Simulation summary

According to WC, TaV in Pm-3m (remark: doubtful: it includes the strain energy of another functional's geometry) has a mixing enthalpy (reference states: V and Ta, both in space group Im-3m) of 25.54 meV/atom.